Crystal  Space group  Case  Functional  Remark  Isotropic ¹⁷O hyperfine coupling a [MHz]  Axial ¹⁷O hyperfine coupling b (A∥ = a + 2b) [MHz]  Quadrupole coupling eQVzz/h of ¹⁷O [MHz]  Net spin on the atom (in its Voronoi cell) [electrons]
quartz (silicon(IV) oxide)  P3_221  B_Si–Ga_Si, charge -1, spin 1/2, about C1 symmetry, nucleus: O with 1 B at 1.44 Å and 1 Si at 1.60 Å, 2.3 Å from the atom with the most spin  PBEsol on HSE06 geometries  -  -11.5  -21.4  -4.90  0.131
monoclinic hafnium(IV) oxide  -  Si_Hf–V_O, charge +1, spin 1/2, on the O site with 3 Hf at a mean 2.08 Å, about C1 symmetry, nucleus: O with 4 Hf at 2.11 to 2.30 Å, 2.11 Å from the atom with the most spin  PBEsol on HSE06 geometries  this charge is never the stable one  -12.3  -1.79  -0.67  0.014